crystal	system	method	remark	net Mo growth per cycle (100 °C) [atoms/nm²]	net Mo growth per cycle (200 °C) [atoms/nm²]	net Mo growth per cycle (300 °C) [atoms/nm²]
Mo deposition on an Mo(110) substrate by thermal ALD with sequential exposures to MoOF<sub>4</sub> and then CH<sub>3</sub>OH	doses: 10 Pa for 2 s then 100 Pa for 10 s, with 5 s purges	a mean-field microkinetic model on r²SCAN+rVV10//rev-vdW-DF2 (worse than guessing on published processes)	this model missed its lab check; saturation is unsure, as dense layers rebuild the surface; no growth of Mo, with solid MoF3 favoured; that may be false, as this functional puts deposition too far uphill	0.00	0.00	0.00